Calculated properties

| formula | symmetry | functional | density of states within about 0.2 eV of the Fermi level [states/eV per atom] | spin polarisation near the Fermi level [%] | largest spin moment on one atom [μB] | measured |
|---|---|---|---|---|---|---|
| GaGeMn | I4/mmm | HSE12s | 0.239 | -22.25 | 4.023 | GaGeMn (Cu2Sb type, P4/nmm): ordered moment 1.66 μB (for Mn, M(I) site) |